DFT results

## substitutional Cl at the Si site 4.4 Å below the Co/Si-terminated CoSi(100) surface
RPBE on rescaled rev-vdW-DF2 geometries results
remark: the same calculation in rev-vdW-DF2 missed its lab check on pure metals; the clean slab may be magnetic; run without spin, though it may be magnetic
substitution energy (Cl taken from gaseous HCl minus ½ H2, Si returned to solid Si): 5.46 eV

## substitutional Ta at a top-layer Si site of the Si-terminated tetragonal WSi2(112) surface
r²SCAN+rVV10 on rescaled rev-vdW-DF2 geometries results
remark: the same calculation in rev-vdW-DF2 missed its lab check on pure metals
substitution energy (Ta taken from solid Ta, Si returned to solid Si): 1.34 eV
segregation energy (from the like site 4.4 Å deep, negative if this site is favored): -0.29 eV

## Rh in place of one Ir atom in the top plane of the Ir(111) surface
RPBE on rescaled rev-vdW-DF2 geometries results
remark: the same calculation in rev-vdW-DF2 missed its lab check on pure metals
substitution energy (Rh taken from solid Rh, Ir returned to solid Ir): -0.13 eV
segregation energy (from the like site 4.4 Å deep, negative if this site is favored): -0.05 eV

## one S atom filling a monovacancy 2.4 Å beneath the Al(111) surface, structural relaxation displaces sulfur from the site
BEEF-vdW on rescaled rev-vdW-DF2 geometries results
remark: the same calculation in rev-vdW-DF2 missed its lab check on pure metals
substitution energy (S taken from gaseous H2S minus H2, Al returned to solid Al): 0.34 eV
segregation energy (from the like site 4.7 Å deep, negative if this site is favored): -0.25 eV

## single B-for-Ti substitution 1.3 Å deep in the Si-terminated C49-TiSi2(021) slab, axes a < c < b, B relaxes off the site
RPBE on rescaled rev-vdW-DF2 geometries results
remark: the same calculation in rev-vdW-DF2 missed its lab check on pure metals; the real surface would probably be partly covered by its own adatoms; a host atom moved far off its site; metastable, as a structure with a displaced host atom lies lower
substitution energy (B taken from gaseous BH3 minus 3/2 H2, Ti returned to solid Ti): 2.36 eV

## CsCl-type RuSi(110) slab with one Ge-for-Si substitution 2.1 Å below its Ru/Si-terminated surface
RPBE on rescaled rev-vdW-DF2 geometries results
remark: the same calculation in rev-vdW-DF2 missed its lab check on pure metals
substitution energy (Ge taken from solid Ge, Si returned to solid Si): 1.07 eV
segregation energy (from the like site 4.2 Å deep, negative if this site is favored): 0.09 eV

## one N atom filling a monovacancy 4.6 Å beneath the Pt(111) surface, structural relaxation displaces nitrogen from the site
rev-vdW-DF2 results
remark: this method missed its lab check on pure metals
substitution energy (N taken from gaseous NH3 minus 3/2 H2, Pt returned to solid Pt): 3.31 eV

## substitutional Sb at the Ni site 4.2 Å below the Al/Ni-terminated NiAl(110) surface
r²SCAN+rVV10 on rescaled rev-vdW-DF2 geometries results
remark: the same calculation in rev-vdW-DF2 missed its lab check on pure metals
substitution energy (Sb taken from gaseous SbH3 minus 3/2 H2, Ni returned to ferromagnetic solid Ni): 3.03 eV

## As in place of one Co atom 0.7 Å below the Si-terminated CoSi2(111) surface, As relaxes off the site
BEEF-vdW on rescaled rev-vdW-DF2 geometries results
remark: the same calculation in rev-vdW-DF2 missed its lab check on pure metals; the thin clean slab is slightly more stable with its upper planes slid
substitution energy (As taken from gaseous AsH3 minus 3/2 H2, Co returned to ferromagnetic solid Co): 0.24 eV
segregation energy (from the like site 3.8 Å deep, negative if this site is favored): -1.39 eV

## Cl in place of one Ti atom 5.1 Å below the Si/Ti-terminated Ti5Si3(0001) surface, Cl relaxes off the site
rev-vdW-DF2 results
remark: this method missed its lab check on pure metals; not fully relaxed
substitution energy (Cl taken from gaseous HCl minus ½ H2, Ti returned to solid Ti): 1.76 eV

## one Ni atom filling a monovacancy 4.5 Å beneath the Pd(111) surface
RPBE on rescaled rev-vdW-DF2 geometries results
remark: the same calculation in rev-vdW-DF2 missed its lab check on pure metals; magnetic, but relaxed without spin
substitution energy (Ni taken from ferromagnetic solid Ni, Pd returned to solid Pd): 0.13 eV

## P in place of one Si atom 4.5 Å below the Si-terminated hexagonal MoSi2(10-11) surface
rev-vdW-DF2 results
remark: this method missed its lab check on pure metals
substitution energy (P taken from gaseous PH3 minus 3/2 H2, Si returned to solid Si): -0.08 eV

## substitutional S at the Rh site 0.2 Å below the Al/Rh-terminated RhAl(110) surface, structural relaxation displaces sulfur from the site
rev-vdW-DF2 results
remark: this method missed its lab check on pure metals; metastable, as the impurity lies lower away from the site
substitution energy (S taken from gaseous H2S minus H2, Rh returned to solid Rh): 0.19 eV
segregation energy (from the like site 4.3 Å deep, negative if this site is favored): -3.35 eV

## substitutional Cl at the Al site 4.1 Å below the Al/Co-terminated CoAl(110) surface
RPBE on rescaled rev-vdW-DF2 geometries results
remark: the same calculation in rev-vdW-DF2 missed its lab check on pure metals
substitution energy (Cl taken from gaseous HCl minus ½ H2, Al returned to solid Al): 5.90 eV

## one S atom filling a monovacancy 4.6 Å beneath the Mo(100) surface
RPBE on rescaled rev-vdW-DF2 geometries results
remark: the same calculation in rev-vdW-DF2 missed its lab check on pure metals
substitution energy (S taken from gaseous H2S minus H2, Mo returned to solid Mo): 2.19 eV

## Si-terminated NbSi2(10-12) with one Nb atom 3.3 Å below the surface replaced by As
RPBE on rescaled rev-vdW-DF2 geometries results
remark: the same calculation in rev-vdW-DF2 missed its lab check on pure metals; metastable, as a structure with a displaced host atom lies lower
substitution energy (As taken from gaseous AsH3 minus 3/2 H2, Nb returned to solid Nb): 3.57 eV

## Br in place of one Co atom in the top plane of the ferromagnetic Co(0001) surface, structural relaxation displaces bromine from the site
r²SCAN+rVV10 on rescaled rev-vdW-DF2 geometries results
remark: the same calculation in rev-vdW-DF2 missed its lab check on pure metals
substitution energy (Br taken from gaseous HBr minus ½ H2, Co returned to ferromagnetic solid Co): -0.80 eV
segregation energy (from the like site 4.0 Å deep, negative if this site is favored): -4.22 eV

## one zinc atom incorporated on the aluminum sublattice in the outermost plane of the aluminum-terminated (110) face of Al3Ti
r²SCAN+rVV10 on rescaled rev-vdW-DF2 geometries results
remark: the same calculation in rev-vdW-DF2 missed its lab check on pure metals
substitution energy (Zn taken from solid Zn, Al returned to solid Al): 0.35 eV
segregation energy (from the like site 5.4 Å deep, negative if this site is favored): -0.18 eV

## one Ag atom filling a monovacancy 1.8 Å beneath the Cu(100) surface
RPBE on rescaled rev-vdW-DF2 geometries results
remark: the same calculation in rev-vdW-DF2 missed its lab check on pure metals
substitution energy (Ag taken from solid Ag, Cu returned to solid Cu): 0.46 eV
segregation energy (from the like site 5.4 Å deep, negative if this site is favored): 0.05 eV

## Si-terminated Mo3Si(110) with one Mo atom 0.6 Å below the surface replaced by As, structural relaxation displaces arsenic from the site
RPBE on rescaled rev-vdW-DF2 geometries results
remark: the same calculation in rev-vdW-DF2 missed its lab check on pure metals
substitution energy (As taken from gaseous AsH3 minus 3/2 H2, Mo returned to solid Mo): 0.25 eV
segregation energy (from the like site 4.1 Å deep, negative if this site is favored): -1.17 eV

## Sn_Al in CuAl2(001) (θ phase, Al termination, depth 4.7 Å)
BEEF-vdW on rescaled rev-vdW-DF2 geometries results
remark: the same calculation in rev-vdW-DF2 missed its lab check on pure metals
substitution energy (Sn taken from solid α-Sn, Al returned to solid Al): 0.80 eV

## Cl-doped Ru(0001) (one substitutional Cl in the topmost layer), structural relaxation displaces chlorine from the site
BEEF-vdW on rescaled rev-vdW-DF2 geometries results
remark: the same calculation in rev-vdW-DF2 missed its lab check on pure metals
substitution energy (Cl taken from gaseous HCl minus ½ H2, Ru returned to solid Ru): -0.17 eV
segregation energy (from the like site 4.2 Å deep, negative if this site is favored): -4.62 eV

## As in place of one Ti atom 4.2 Å below the Al-terminated γ-TiAl(110) surface, indices of the four-atom cell
rev-vdW-DF2 results
remark: this method missed its lab check on pure metals
substitution energy (As taken from gaseous AsH3 minus 3/2 H2, Ti returned to solid Ti): -0.76 eV

## Ni_Si in IrSi(011) (Si termination, depth 4.5 Å), axes chosen so that b < a < c
RPBE on rescaled rev-vdW-DF2 geometries results
remark: the same calculation in rev-vdW-DF2 missed its lab check on pure metals
substitution energy (Ni taken from ferromagnetic solid Ni, Si returned to solid Si): 2.68 eV